FeCo (R-3m, #166) by DFT-PBEsol => net spin moment 2.22 μ_B/atom; vs lab value: FeCo (Pm-3m): saturation moment per atom 2.42 μB (ordered alloy)
Ni3Rh2 (Immm, #71), ε_biax = -1% in the (100) plane by optB88-vdW => net spin moment 0.30 μ_B/atom
FeTa3 (P4/mmm, #123) by DFT-HSE06 => net spin moment 0.11 μ_B/atom
VSeBr (P2_1/m, #11) by HSE06+D3(BJ) => net spin moment 0.67 μ_B/atom
Ni5Mn (Cmmm, #65), shear strain of +2.25% between the [100] and [010] directions by DFT-r2SCAN => net spin moment 1.17 μ_B/atom
CoAg5 (P4/mmm, #123) by PBEsol+SOC => net spin moment 0.00 μ_B/atom
PtNiMnSc (F-43m, #216), in the unit cell of ScMnRhPt by DFT-HSE06 => net spin moment 1.45 μ_B/atom
Mn2FeSi (F-43m) by DFT-HSE06 (remark: not the ground state) => net spin moment 2.71 μ_B/atom
rutile CrO2 (P4_2/mnm, #136) by SOGGA (remark: not the ground state) => net spin moment 0.00 μ_B/atom; vs lab value: saturation moment per atom 0.667 μB (tetragonal, low temperature)
FeLiF4 (I-4, #82) by PBEsol+SOC => net spin moment 0.83 μ_B/atom
Mn2Ni3Cu (P4/mmm), on the lattice of Mn2Pd3Cu by DFT (LDA) => net spin moment 0.00 μ_B/atom
CdVBr4 (C2/m, #12) by HSE06+D3(BJ) => net spin moment 0.50 μ_B/atom
Fe2MnGd2 (Immm, #71), pressurized to 2.5 GPa by DFT-PBEsol => net spin moment 2.62 μ_B/atom
Mo2CrLi3O6 (C2/m, #12) by vdW-DF-C09 (remark: not the ground state) => net spin moment 0.14 μ_B/atom
Co2Ba2OSe2F2 (I4/mmm, #139) by DFT-PBEsol => net spin moment 0.63 μ_B/atom
VSe (P6_3/mmc, #194), -1% uniaxial strain parallel to [0001] by r²SCAN-L (remark: not the ground state) => net spin moment 1.40 μ_B/atom
SnMnNa2S4 (I-4, #82) by DFT-r2SCAN => net spin moment 0.00 μ_B/atom
Ba2ErSbO6 (Fm-3m) by WC => net spin moment 0.30 μ_B/atom
SnCr2MnO6 (R3, #146) by DFT-PBEsol => net spin moment 0.10 μ_B/atom
NiCuNbMg (F-43m, #216), in the unit cell of MgNbIrNi by DFT-r2SCAN => net spin moment 0.00 μ_B/atom
CsVS2 (C2/c), on the lattice of CsVSe2 by PBEsol+SOC => net spin moment 0.18 μ_B/atom
CaFe2HfO6 (R3) by r²SCAN+rVV10 (remark: not the ground state) => net spin moment 1.00 μ_B/atom
CsKFeGeTe4 (I222) by PBE0-1/3 => net spin moment 0.50 μ_B/atom
Heusler SnCo2Sc by LDA (VWN) => net spin moment 0.26 μ_B/atom; vs lab value: saturation moment per atom 0.255 μB (at 4.2 or 5 K)